r2SCAN run on (0 0 1)-oriented ScNiAl surface (Imma), NM calculation finished: work function = 3.6 eV
PBEsol run on (0001)-oriented Au2Al3Pb surface (P-3m1) finished: work function = 3.9 eV